Calculated properties

1. YCo4Al (Cmmm): DFT-r2SCAN formation enthalpy -0.23 eV per atom
2. nickel iridium chloride (NiIrCl5) (C2/m, monoclinic): r2SCAN+U+rVV10 volume 21.4 Å³ per atom
3. PtSb2S4 (P21/m): r2SCAN+rVV10 formation enthalpy -0.24 eV per atom
4. Sc2Te3 (R-3c): r2SCAN+rVV10 G 27 GPa, E-modulus 69 GPa
5. Co-Rh-In compound CoRhIn2 (Fm-3m, cubic), (211) slab: DFT-r2SCAN work function φ 4.37 eV
6. zirconium aluminum germanide (Zr6AlGe) (P21/m, monoclinic): DFT-r2SCAN volume 21.3 Å³ per atom
7. praseodymium ruthenium oxide (Pr8Ru4O19) (P-4, tetragonal): DFT-r2SCAN G 62 GPa, E-modulus 160 GPa
8. caesium sulfide (Fm-3m, cubic): DFT-r2SCAN G 6 GPa, E-modulus 16 GPa
9. GeRuO3 (Cmc21): DFT-r2SCAN mass density 7.29 g/cm3, decomposition energy ΔEd (compound minus competing phases) 74 meV atom⁻¹, atomisation energy per atom 5.11 eV per atom
10. cobalt palladium fluoride (CoPd2F6) (P42/mnm, tetragonal): r2SCAN+U volume 13.2 Å³ per atom
11. hafnium copper silicide (Hf2CuSi3) (Pnma, orthorhombic): DFT-r2SCAN computed E_gap 0.00 eV
12. V2CrNi (Ama2): DFT-r2SCAN computed E_gap 0.00 eV